First-principles data

Q: What does r2SCAN+rVV10 give for Na3LiTh2Te6 (C2/m)?
A: The Li-site Vzz is 0.007 ×10²¹ V/m², the asymmetry parameter of the electric field gradient at Li is 0.39, the size of the Li NMR quadrupolar coupling CQ is 0.0063 MHz, the highest Li NQR frequency is 0.0032 MHz, the Th-site Vzz is 3.11 ×10²¹ V/m² and the asymmetry parameter of the electric field gradient at Th is 0.07.

Task: estimate the r2SCAN+rVV10 result for the 121Sb Mössbauer parameters of La4Cu3Sb8 (I-42m).
Answer: average isomer shift relative to InSb -0.07 mm/s

Q: What does r2SCAN+rVV10 give for FrVS3 (P-1)?
A: The occupation n_3d per V atom is 3.7, the occupied V 3d band center relative to the valence band maximum is -2.79 eV, the occupation n_3p per S atom is 4.6 and the occupied S 3p band center relative to the valence band maximum is -3.11 eV.

Task: estimate the r2SCAN+rVV10 result for Cs2ZrSe3 (Cmcm).
Answer: electron effective mass mn* (density of states) 1.5 m₀, Nc at 300 K 4.6e+19 per cm³, energy separation between the two lowest conduction bands 0.82 eV, effective mass of holes 0.60 m₀, hole DOS effective mass 1.8 m₀ and effective density of states in the valence band at 300 K 5.9e+19 per cm³